According to DFT-r2SCAN, Ca2NiCuN in P4/mmm has a mean Ca Bader volume of 13.6 Å3, a mean Ni Bader volume of 18.4 Å3, a mean Cu Bader volume of 28.0 Å3 and a mean N Bader volume of 13.6 Å3.